## In4AlGa3P6As2 (Pm)
PW91 results
remark: doubtful: it includes the strain energy of another functional's geometry
energy relative to the composition-weighted average of In<sub>2</sub>Ga<sub>2</sub>P<sub>3</sub>As and In<sub>2</sub>Al<sub>2</sub>P<sub>3</sub>As in their R3m forms: 0.743 meV atom⁻¹